Simulation summary

LiSH in Ama2 / MACE-MPA-0 (machine-learned potential) / highest zone-centre vibration of the computed cell: 2626 cm⁻¹
zinc-blende boron nitride / B3LYP / highest zone-centre vibration of the computed cell: 1168 cm⁻¹
Te₄AsP₃I₄ in P3m1 / HSE06+D3 / highest zone-centre vibration of the computed cell: 308.6 cm⁻¹ / energy of mixing from TeAsI and TePI in the P3m1 structure: -0.94 meV/atom
TiSnO4 in I-4m2, 1 + 1 superlattice / PBEsol / highest zone-centre vibration of the computed cell: 760.8 cm⁻¹
CrBaSO in P2₁/m / r2SCAN / highest zone-centre vibration of the computed cell: 608.3 cm⁻¹ / largest spin moment on one atom: 2.890 μB
intermetallic Sc₄Zn₃CdSn₄ in Imm2 / PET-MAD-S 1.6 (machine-learned potential) / highest zone-centre vibration of the computed cell: 247.5 cm⁻¹
Al₃GaP₂As₂ in Cmm2 / r2SCAN / highest zone-centre vibration of the computed cell: 421.9 cm⁻¹
intermetallic Sc₃IrPt₂ in C2/m / PET-OMAD-S (machine-learned potential) / highest zone-centre vibration of the computed cell: 302.7 cm⁻¹